[WC] CMoN₂Nb₃ (Immm), (100)-oriented surface, 6.5 Å thin film (remark: doubtful: it includes the strain energy of another functional's geometry): surface energy σ = 2.05 J m⁻²